DFT results

With r2SCAN, we obtain for a neutral Sn-on-Si antisite (site 5 of 7) in Si7Ge4Sn3 (Cm) (42-atom cell) an average outward displacement of the defect's nearest neighbors of 0.166 Å and a largest atomic shift in the host crystal of 0.188 Å.

Calculations on monoclinic TaSn2S3TeSe2 (No. 8) with rev-vdW-DF2 yield an energy of mixing ΔE_mix (reference states: TaSn2S3Se3 and TaSn2S3Te3, both in space group Cm) of -2.832 meV/atom.

Calculations on monoclinic Hf2NiP (010) (No. 11) (7.1 Å thick) with PBEsol yield a surface energy per unit area of 2.41 J/m2.

With r2SCAN, we obtain for Nb2W3Si3C8 (P3m1) a lattice constant a of 3.177 Å and a cell parameter along the c axis of 22.41 Å.

Calculations on the (100) surface of FeRh2Sn (I4/mmm) (6.1 Å film) with HSE03 yield a theoretical VBM–CBM gap of 0.00 eV.

Calculations on triclinic Ti2Sn3SSe9 (No. 1) with optB88-vdW yield a mean density of states in a window of roughly ±0.4 eV centred on E_F of 0.401 states/eV per atom.

With PBEsol, we obtain for tetragonal SrMg2PtGe (No. 107) (remark: without LO-TO splitting) an ω_max(Γ) of 280 1/cm.

Calculations on hexagonal LaScMn6Rh6P8 (No. 187) with PBEsol yield a volumetric mass density of 8.038 g/cm^3, an average nearest-neighbour interatomic distance of 2.395 Å, a lattice constant a of 6.775 Å, a cell parameter along the c axis of 7.165 Å, a mean Sc–neighbor distance (12 nearest neighbors) of 2.910 Å and a mean La–neighbor distance (12 nearest neighbors) of 2.960 Å.

With PBEsol, we obtain for monoclinic La4Zn4Al3In (No. 6) a polycrystalline longitudinal sound velocity of 4.239 km s⁻¹, a v_t (polycrystal) of 2.516 km s⁻¹ and an elastic Debye temperature θ_D of 292.7 K.

With GAM, we obtain for LaYMg5Cd (P4/mmm) a mean density of states in a window of roughly ±0.4 eV centred on E_F of 0.671 states/eV per atom and an energy of mixing ΔE_mix (reference states: LaYCd6 and LaYMg6, both in space group P4/mmm) of 12.20 meV/atom.

Calculations on Sc substituting for Ta (3-fold site) in Ba5Ta4O15 (P-3m1) (1 in 4) with SOGGA yield a cell spin magnetic moment of 2.001 μB and a largest atomic spin magnetic moment of 0.526 μB.

Calculations on orthorhombic LaZrCu (001) (No. 63) (12.3 Å thick) with SOGGA (remark: doubtful: it includes the strain energy of another functional's geometry) yield a surface energy per unit area of 1.34 J/m2.

Calculations on a substitutional cobalt impurity at the iron site in tetragonal Nb2Fe (No. 140) (substituted fraction x = 1/8) with WC yield a mean density of states in a window of roughly ±0.4 eV centred on E_F of 1.152 states/eV per atom.

Calculations on triclinic Co5Ag3 (No. 1) with PBEsol yield a lattice constant a of 2.628 Å, a cell parameter along the b axis of 4.596 Å and a cell parameter along the c axis of 8.930 Å.

With HISS, we obtain for the (11-20) surface of RbLi2YCl6 (R-3) (13.0 Å film) an E_vac − E_CBM of 2.01 eV.

Calculations on tetragonal Zr3Al2 (No. 136) with r2SCAN yield a mean density of states in a window of roughly ±0.4 eV centred on E_F of 0.944 states/eV per atom.